Simulation summary

## CsLiS [P4/nmm]
PBE results
mass per unit volume: 3.52 g/cc
decomposition energy ΔE_d (compound minus competing phases): -8 meV per atom
cohesion energy: 2.98 eV per atom

## Tl4CdTe3 [I4/mcm, No. 140]
r²SCAN+rVV10 results
mass per unit volume: 8.95 g/cc
cohesion energy: 2.62 eV per atom
electronic density of states at the Fermi level N(E_F): 0.05 per eV per atom

## YAlCl6 [P312, No. 149]
r²SCAN+rVV10 results
mass per unit volume: 2.60 g/cc
decomposition energy ΔE_d (compound minus competing phases): 36 meV per atom
cohesion energy: 4.24 eV per atom

## BaCa2 [P63/mmc, No. 194]
r²SCAN results
mass per unit volume: 2.43 g/cc
cohesion energy: 1.99 eV per atom

## FeRe2O8 [C2/m]
r²SCAN+U results
mass per unit volume: 5.12 g/cc
decomposition energy ΔE_d (compound minus competing phases): -35 meV per atom

## Ag3CuF6 [I4/m, No. 87]
r²SCAN+rVV10 results
mass per unit volume: 6.33 g/cc
decomposition energy ΔE_d (compound minus competing phases): 13 meV per atom
cohesion energy: 3.34 eV per atom

## CuBe3S4 [P-4m2, No. 115]
r²SCANh results
mass per unit volume: 3.02 g/cc

## ZnBe2MoN4 [Pmn21, No. 31]
r²SCAN+rVV10 results
mass per unit volume: 4.98 g/cc
cohesion energy: 5.07 eV per atom

## LuOsGe [P-62m, No. 189]
r²SCAN results
mass per unit volume: 14.05 g/cc
decomposition energy ΔE_d (compound minus competing phases): -9 meV per atom
cohesion energy: 6.07 eV per atom
electronic density of states at the Fermi level N(E_F): 0.25 per eV per atom

## Ti2Ta3WOs4 [R-3m]
PBE results
mass per unit volume: 16.61 g/cc
decomposition energy ΔE_d (compound minus competing phases): -4 meV per atom
cohesion energy: 8.16 eV per atom
electronic density of states at the Fermi level N(E_F): 0.25 per eV per atom

## Ca2BC2 [I4/mmm, No. 139]
PBE results
mass per unit volume: 2.46 g/cc
decomposition energy ΔE_d (compound minus competing phases): 150 meV per atom
cohesion energy: 5.18 eV per atom
electronic density of states at the Fermi level N(E_F): 0.47 per eV per atom

## MnPtF6 [R-3, No. 148]
r²SCAN results
mass per unit volume: 5.70 g/cc
decomposition energy ΔE_d (compound minus competing phases): -10 meV per atom
cohesion energy: 3.88 eV per atom
lab value: density = 5.64 g/cm³ (LiSbF6 type, powder)

## Ba2VO4 [I4/mmm, No. 139]
r²SCAN+U results
mass per unit volume: 6.10 g/cc

## K2HgS [Fm-3m, No. 225]
r²SCAN results
mass per unit volume: 4.42 g/cc
decomposition energy ΔE_d (compound minus competing phases): 86 meV per atom
cohesion energy: 2.15 eV per atom

## Nb3Bi2 [R-3m, No. 166]
r²SCAN results
mass per unit volume: 10.31 g/cc
cohesion energy: 4.76 eV per atom
electronic density of states at the Fermi level N(E_F): 0.81 per eV per atom

## TcO3 [P6/mmm]
r²SCAN results
mass per unit volume: 4.24 g/cc
decomposition energy ΔE_d (compound minus competing phases): 65 meV per atom
cohesion energy: 5.09 eV per atom
electronic density of states at the Fermi level N(E_F): 0.49 per eV per atom